Simulation summary

Q: What does r²SCAN give for Ni5AuGa4 (space group P4/mmm) (remark: metallic, and in good metals electrons carry most of the heat)?
A: The bulk/shear modulus ratio is 3.77, the longitudinal sound velocity is 4.82 km s⁻¹, the speed of sound (transverse waves) is 2.13 km s⁻¹, the average speed of sound is 2.41 km s⁻¹, the Debye temp. is 310 K and the minimum lattice thermal conductivity κ$_{min}$ is 0.95 W/m·K.

Q: What does r²SCAN give for AgAu$_2$Zn (space group Imm2)?
A: The Ag 4d PDOS per atom integrated over occupied states is 9.9, the silver 4d band centre (filled states only, Fermi level at zero) is -4.95 eV, the Au 5d PDOS per atom integrated over occupied states is 9.8, the gold 5d band centre (filled states only, Fermi level at zero) is -4.66 eV, the Zn 3d PDOS per atom integrated over occupied states is 10 and the zinc 3d band centre (filled states only, Fermi level at zero) is -7.75 eV.

Task: estimate the r2SCAN+rVV10 result for C$_9$H$_{11}$Cd$_2$NO$_{13}$ (space group P$\bar{1}$).
Answer: electron density-of-states effective mass 9.8 m_0, effective density of states in the conduction band at 300 K 7.7e+20 cm⁻³, energy separation to the next conduction band 0.24 eV, m$_h$ 5.5 m_0, density-of-states mass m$_d$* for holes 5.4 m_0 and effective DOS N$_v$ (T = 300 K) 3.2e+20 cm⁻³

Q: What does r²SCAN give for MgRhSn2 (space group Cmcm)?
A: The ħω_p (intraband, unscreened) is 4.37 eV, the lowest principal unscreened plasma frequency is 3.66 eV, the energy of the lowest plasmon mode is 15.40 eV, the fraction of incident sunlight absorbed by an opaque specimen is 44 %, the visible transmittance T$_{vis}$ at a film thickness of 10 nm is 21 % and the width of the hyperbolic region is 0.00 eV.

Q: What does r²SCAN give for VFeCo$_2$ (space group P4/mmm)?
A: The nearest-neighbour bond length d(Fe–Co) is 2.51 Å and the nearest-neighbour bond length d(V–Co) is 2.51 Å.

Task: estimate the r2SCAN+rVV10 result for Cs$_3$Pb$_2$CdCl$_9$ (space group P$\bar{3}$m1).
Answer: m* of holes parallel to the (001) plane 0.86 m_0 and m*$_h$,∥c 0.54 m_0

Task: estimate the r2SCAN+rVV10 result for Ba2Zr6BBr17 (space group I4/m).
Answer: principal EFG component V$_{zz}$ at the Ba site -8.62 ×10²¹ V/m², barium electric field gradient (EFG) asymmetry parameter 0.00, absolute value of eQV_zz/h at the barium nucleus 49.2 MHz, highest pure quadrupole resonance frequency of barium 24.6 MHz, principal EFG component V$_{zz}$ at the B site 0.046 ×10²¹ V/m² and boron electric field gradient (EFG) asymmetry parameter 0.00

Task: estimate the r²SCAN result for AuRh$_2$Te$_4$ (space group C2/m).
Answer: average Au Bader charge -0.16 e, average Rh Bader charge -0.17 e and average Te Bader charge 0.12 e